- amorphous HfO2 with 6.7 OH per nm², bis(ethylcyclopentadienyl)ruthenium adsorbed, 1.19 nm² cell: ωB97M-V//r2SCAN+rVV10 (remark: not checked against measurements; crowded by its periodic images; one patch of a glass that a learned potential made) energy of molecular adsorption, with negative values meaning bound -1.52 eV
- NH₂/NH-terminated amorphous Si₃N₄ (4.3 NH₂/nm², 4.3 NH/nm²), TiCl4 adsorbed on a full inhibitor layer of acetic acid (bound by AcOH + NH2* → C2H3O2* + NH3; 4.3 per nm²), less one molecule per cell,, slab cell with a surface area of 1.16 nm²: optB88-vdW//r2SCAN+rVV10 (remark: not checked against measurements; one patch of a glass that a learned potential made; the slab has a lower form) energy of molecular adsorption, with negative values meaning bound -1.40 eV
- non-crystalline Al₂O₃ with 7.2 surface OH groups per square nanometer, isopropoxodimethylaluminium adsorbed on a full inhibitor layer of acetic acid (bound by AcOH + OH* → C2H3O2* + H2O; 5.4 per nm²), slab cell with a surface area of 1.11 nm²: HSE06-D3(BJ)//r2SCAN+rVV10 (remark: not checked against measurements; one patch of a glass that a learned potential made; the reference layer relaxed to a lower form; the slab has a lower form) energy of molecular adsorption, with negative values meaning bound -1.45 eV
- non-crystalline SiO₂ with 4.1 surface OH groups per square nanometer, tricarbonyl(trimethylenemethane)ruthenium adsorbed on a full inhibitor layer of (tert-butyl)(dimethylamino)dimethylsilane (bound by SiMe2(tBu)(NMe2) + H* → SiC6H15* + C2H7N; 2.1 per nm²), slab cell with a surface area of 1.45 nm²: HSE06-D3(BJ)//r2SCAN+rVV10 (remark: not checked against measurements; one patch of a glass that a learned potential made; the slab has a lower form) energy of molecular adsorption, with negative values meaning bound -0.69 eV
- clean (100) surface of TiN, bis(ethylcyclopentadienyl)ruthenium adsorbed on a full inhibitor layer of butyltrihydroxysilane (bound by Si(nBu)(OH)3 → SiC4H11O3* + ½ H2; 5.6 per nm²), slab cell with a surface area of 1.78 nm²: r2SCAN+rVV10 (remark: not checked against measurements; its electronic state is in doubt) energy of molecular adsorption, with negative values meaning bound -0.49 eV
- bare Co(0001), MoO2Cl2 adsorbed on a full inhibitor layer of acetylacetone (enol) (bound by Hacac → C5H7O2* + ½ H2; 2.7 per nm²), 1.47 nm² cell: rev-vdW-DF2//r2SCAN+rVV10 (remark: not checked against measurements; the adsorbed precursor is ionized, so this holds only at about one per cell) energy of molecular adsorption, with negative values meaning bound -0.44 eV
- clean (110) facet of W, HfCl4 adsorbed on a full inhibitor layer of 3-hexyne (bound by hexyne → C6H9* + ½ H2; 3.4 per nm²), less one molecule per cell,, slab cell with a surface area of 1.48 nm²: rev-vdW-DF2//r2SCAN+rVV10 (remark: not checked against measurements) energy of molecular adsorption, with negative values meaning bound -0.53 eV
- bare Pt(111), tetrakis(dimethylamido)hafnium adsorbed on a full inhibitor layer of trimethoxy(propyl)silane (bound by Si(nPr)(OMe)3 → SiC6H15O3* + ½ H2; 1.8 per nm²), less one molecule per cell,, 1.67 nm² cell: optB88-vdW//r2SCAN+rVV10 (remark: not checked against measurements) energy of molecular adsorption, with negative values meaning bound -3.09 eV
- clean (0001) facet of Ru, tetrakis(dimethylamido)hafnium adsorbed on a full inhibitor layer of butylphosphonic acid (bound by BuPO3H2 → PC4H10O3* + ½ H2; 5.7 per nm²), slab cell with a surface area of 1.57 nm²: optB88-vdW//r2SCAN+rVV10 (remark: not checked against measurements; the reference layer relaxed to a lower form) energy of molecular adsorption, with negative values meaning bound -0.85 eV
- Si(100)-(2×1), with one OH and one H on each dimer, and every OH on the same side of the row, aniline adsorbed, 1.18 nm² cell: ωB97M-V//r2SCAN+rVV10 (remark: not checked against measurements) energy of molecular adsorption, with negative values meaning bound -0.78 eV
- bare Mo(110), MoOCl4 adsorbed on a full inhibitor layer of butanethiol (bound by BuSH → C4H9S* + ½ H2; 5.9 per nm²), 1.54 nm² cell: optB88-vdW//r2SCAN+rVV10 (remark: not checked against measurements; it binds more strongly between the inhibitors; the adsorbed precursor is ionized, so this holds only at about one per cell) energy of molecular adsorption, with negative values meaning bound -1.83 eV
- non-crystalline TiO₂ with 4.1 surface OH groups per square nanometer, tricarbonyl(trimethylenemethane)ruthenium adsorbed on a full inhibitor layer of acetic acid (bound by AcOH + OH* → C2H3O2* + H2O; 4.1 per nm²), less one molecule per cell,, slab cell with a surface area of 1.46 nm²: r2SCAN+rVV10 (remark: not checked against measurements; one patch of a glass that a learned potential made) energy of molecular adsorption, with negative values meaning bound -0.79 eV
- bare Cu(111), benzoic acid adsorbed, 0.88 nm² cell: optB88-vdW//r2SCAN+rVV10 (remark: not checked against measurements) energy of molecular adsorption, with negative values meaning bound -0.82 eV